{"formula": "amorphous InGaZnO4 of low density (5.53 g/cm³)", "case": "Zn atom (bonded to 4 O at 1.91 to 2.03 Å), defect-free, quenched sample 7", "xc": "HSE06 on r2SCAN geometries", "remark": "such values missed their lab check; a learned potential made the glass; the sign means little, as η is near 1", "C_Q(⁶⁷Zn) [MHz]": -22.7}
{"formula": "gallium zinc oxide (amorphous, 1 Ga per 1 Zn)", "case": "Zn atom (bonded to 4 O; 2.44 Å from the defect) at interstitial H (charge +1; as a hydroxyl; nearest metals Zn at 2.3 Å, Zn at 2.4 Å, Zn at 2.5 Å, Zn at 2.8 Å and Zn at 3.2 Å)", "xc": "r2SCAN meta-GGA", "remark": "such values missed their lab check; a learned potential made the glass", "C_Q(⁶⁷Zn) [MHz]": 27.2, "EFG asymmetry parameter η": 0.43}
{"formula": "amorphous In-Ga-Zn-O (In:Ga:Zn = 1:3:6)", "case": "Zn atom (bonded to 5 O; 3.93 Å from the defect) at an O vacancy (charge 0; the missing O was bonded to 2 Ga and 2 Zn; nearest metals Ga at 1.4 Å, Ga at 1.6 Å, Zn at 2.1 Å, Zn at 2.5 Å and Zn at 3.3 Å)", "xc": "r2SCAN meta-GGA", "remark": "such values missed their lab check; a learned potential made the glass", "C_Q(⁶⁷Zn) [MHz]": -20.1, "EFG asymmetry parameter η": 0.23}
{"formula": "amorphous In-Zn oxide (In:Zn = 1:1)", "case": "Zn atom (bonded to 4 O; 2.60 Å from the defect) at interstitial H (charge +1; as a hydroxyl; nearest metals In at 2.6 Å, Zn at 2.6 Å, In at 2.7 Å, In at 2.9 Å and In at 3.0 Å)", "xc": "r2SCAN meta-GGA", "remark": "such values missed their lab check; a learned potential made the glass; includes a lasting rearrangement of the glass", "C_Q(⁶⁷Zn) [MHz]": -22.7, "EFG asymmetry parameter η": 0.82}
{"formula": "indium zinc oxide (amorphous, 1 In per 3 Zn)", "case": "Zn atom (bonded to 4 O; 2.69 Å from the defect) (the higher in coupling of 2 such) at an O vacancy holding one H (charge +1; as H on metal; the missing O was bonded to 2 In and 1 Zn; nearest metals Zn at 1.8 Å, In at 2.1 Å, Zn at 2.7 Å, In at 2.7 Å and Zn at 2.9 Å)", "xc": "HSE06 on r2SCAN geometries", "remark": "such values missed their lab check; a learned potential made the glass; includes a lasting rearrangement of the glass", "C_Q(⁶⁷Zn) [MHz]": 16.1}
{"formula": "amorphous In-Ga-Zn oxide (In:Ga:Zn = 2:1:1)", "case": "Zn atom (bonded to 5 O at 1.97 to 2.09 Å), defect-free, quenched sample 4", "xc": "LAK on r2SCAN geometries", "remark": "such values missed their lab check; a learned potential made the glass", "C_Q(⁶⁷Zn) [MHz]": 22.0}
{"formula": "amorphous In-Ga-Zn-O (In:Ga:Zn = 1:1:4)", "case": "Zn atom (bonded to 4 O; 2.58 Å from the defect) at interstitial H (charge -1; as a hydroxyl; nearest metals Ga at 2.4 Å, Zn at 2.5 Å, Zn at 2.6 Å, Ga at 2.8 Å and Ga at 3.0 Å)", "xc": "HSE06 on r2SCAN geometries", "remark": "such values missed their lab check; a learned potential made the glass; it may ionize in a larger cell; metals trap two of the electrons, and in HSE06 such forms are almost never as stable as charge +1", "C_Q(⁶⁷Zn) [MHz]": 14.1}
{"formula": "gallium zinc oxide (amorphous, 1 Ga per 5 Zn)", "case": "Zn atom (bonded to 4 O at 1.94 to 2.04 Å), defect-free, quenched sample 1", "xc": "r2SCAN with semicore states", "remark": "such values missed their lab check; a learned potential made the glass", "C_Q(⁶⁷Zn) [MHz]": 13.5}